Computed values

non-crystalline InGaZnO₄, O atom (bonded to 3 In; 3.12 Å from the defect) at interstitial H (charge -1; as a hydroxyl; nearest metals Ga at 2.4 Å, In at 2.6 Å, Ga at 2.7 Å, Zn at 2.8 Å and In at 3.3 Å)
functional: r2SCAN meta-GGA
remark: such values missed their lab check; a learned potential made the glass; it may ionize in a larger cell; metals trap two of the electrons, and in HSE06 such forms are almost never as stable as charge +1
quadrupole coupling C_Q of ¹⁷O: 5.32 MHz
field-gradient asymmetry η: 0.66

Si(100)-(2×1), with one F on each dimer atom, C atom (in C5H13AlO; bonded to 3 H and Al; one of 2 alike) of reacted AlMe2(OiPr) (turned into C5H13AlFO (with F from the slab, on Si)), coverage 0.85 per nm²
functional: r²SCAN ΔSCF on r²SCAN+rVV10 geometries
remark: its lab check passed, but had no case like this; other products may be lower
core-level C 1s binding energy (from the vacuum level of the adsorbate-free surface, calibrated to one measured line): 288.87 eV

the reaction Si2H6* → SiH3SiH2* + H* on Mo(110) precovered with 2.9 (CH3)3CN per nm², 1.75 nm² cell
functional: optB88-vdW//rev-vdW-DF2
remark: the same calculation in rev-vdW-DF2 missed its lab check on clean surfaces' barriers; it may split as it lands; the saddle is mainly another motion than the bond's breaking
activation barrier from the adsorbed reactant: 0.28 eV

the reaction TiCpCl3* + SiI3* → TiCpCl2* + SiClI3* on Si-terminated C54-TiSi2(111)
functional: r²SCAN+rVV10//rev-vdW-DF2
remark: the same calculation in rev-vdW-DF2 missed its lab check; DFT didn't follow the whole path; further bonds break past the saddle
activation barrier from the separately adsorbed reactants: 0.86 eV

amorphous SiO₂ with 4.1 OH/nm², reaction O-H* + SiH3(NiPr2) → O-SiH3* + HNiPr2 (SiH3(NiPr2) = (diisopropylamino)silane), 1.45 nm² supercell, gas pressure 10 Pa
functional: transition-state theory on rev-vdW-DF2//r²SCAN+rVV10
remark: this method missed its lab check on sticking probabilities; one patch of a glass that a learned potential made; the reference surface relaxed to a lower form; the slab has a lower form
Arrhenius activation energy of the reaction from the adsorbed state (250 °C): 0.36 eV
log10 of the rate constant of the reaction from the adsorbed state in s⁻¹ (250 °C): 9.1
log10 of the reverse rate constant in s⁻¹ (250 °C): 8.6
log10 of the reaction probability per collision (250 °C): -1.0

hydroxylated monoclinic-phase HfO₂ (-111), OH site density 2.3 per nm² terminal plus 2.3 per nm² bridging, reaction O-H* + O-HfI3* → (O)2HfI2* + HI (later ligand exchange; following O-H* + HfI4 → O-HfI3* + HI; the grafted Hf is bonded to two O and one OH of the surface), 1.31 nm² surface cell
functional: r²SCAN+rVV10
zero-point correction to the activation barrier: -0.16 eV
zero-point correction to the reaction energy (to the separated products): -0.17 eV

reaction Rh(C2H4)2(acac)* + O* → Rh(CH3C(O)CHC(CH2)O)(C2H4)2* + OH* on Rh(211), acac: acetylacetonate
functional: optB88-vdW//rev-vdW-DF2
remark: this method puts whole depositions too far uphill
reaction energy (each species adsorbed separately): -1.33 eV

F⁻-induced Si–C bond scission in SiF₃–CH₃ (low-k SiCOH cluster model) in aqueous solution, explicit solvation by 2 further H2O, 1 mol dm⁻³ etchant, by an associative mechanism
functional: ωB97M-V/SMD//B3LYP-D4
remark: this method missed its lab check
Gibbs energy barrier at 25 °C (largest rise from the reactants or any minimum reached first): 129.9 kJ/mol
log10 of the Eyring rate per bond in s⁻¹ (25 °C, 1 mol/L of etchant): -10.0
log10 of the second-order Eyring rate constant per bond in L mol⁻¹ s⁻¹ (25 °C, dilute limit): -6.2

clean Ru(0001) surface, 3-hexyne adsorbed, 1.01 nm² supercell, gas pressure 10 Pa
functional: transition-state theory on rev-vdW-DF2//r²SCAN+rVV10
remark: this method missed its lab check on desorption
log10 of the equilibrium fractional coverage by the intact molecule, ignoring reactions (250 °C): 0.0

sapphire (Al₂O₃), N substituting for O (N_O), most favourable atomic arrangement for each defect charge
functional: HSE06 hybrid DFT
remark: not checked against measurements
relaxation volume (charge -1, Fermi level at the valence band top): 3.2 Å³
relaxation volume (charge -1, Fermi level at the conduction band bottom): -5.0 Å³
slope of the formation energy with tensile biaxial strain in the (001) plane (charge -1, Fermi level at the valence band top): -170 meV/%
slope of the formation energy with tensile strain under uniaxial stress along [100] (charge -1, Fermi level at the valence band top, minimum over orientations): -65 meV/%
slope of the formation energy with tensile strain under uniaxial stress along [100] (charge -1, Fermi level at the valence band top, maximum over orientations): -49 meV/%

amorphous Si3N4 with 4.3 NH2 and 4.3 NH per nm², reaction [C4H10N]H* + Hf(NMe2)4 → [C4H10N]Hf(NMe2)3* + HNMe2 (Hf(NMe2)4 = tetrakis(dimethylamido)hafnium) at a full inhibitor layer of butylamine (bound by BuNH2 → C4H11N*; 1.7 per nm²), 1.16 nm² cell, gas at 10 Pa
functional: transition-state theory on ωB97M-V//r²SCAN+rVV10
remark: not checked against measurements; an unconfirmed saddle; its edge-sharing tetrahedra may be unusually reactive; one patch of a glass that a learned potential made; other bonds change too; the slab has a lower form; with estimated vibrations
log10 of the rate constant of the reaction from the adsorbed state in s⁻¹ (250 °C): 3.5

B2 YCd [Pm-3m], geometry optimized at the r²SCAN level
functional: r2SCAN meta-GGA
mean Fermi velocity: 5.02 ×10⁵ m/s

bare W(110), reaction Si(nPr)Cl3 → SiC3H7Cl* + Cl* + Cl* (in which further bonds part too; Si(nPr)Cl3 = trichloro(propyl)silane), 1.13 nm² cell, gas at 10 Pa
functional: transition-state theory on rev-vdW-DF2//r²SCAN+rVV10
remark: this method missed its lab check on sticking probabilities; a lower path may exist; other bonds change too
log10 of the net rate per site in s⁻¹, ignoring competing reactions (150 °C): 3.6
log10 of the net rate per site in s⁻¹, ignoring competing reactions (250 °C): 2.8
log10 of the net rate per site in s⁻¹, ignoring competing reactions (350 °C): 2.2
log10 of the net rate per site in s⁻¹, ignoring competing reactions (450 °C): 1.8

AlN in the flat-layer P6_3/mmc-type hexagonal structure (planarity imposed), 16.7% of cation sites occupied by In, in-plane lattice fixed to that of wurtzite (0001) at +1% biaxial strain, one Al₄₀In₈N₄₈ special quasirandom structure
functional: r²SCAN+rVV10
volume per cation site: 20.37 Å³
c/a ratio: 1.431
mean in-plane stress (positive if tensile): -23.5 GPa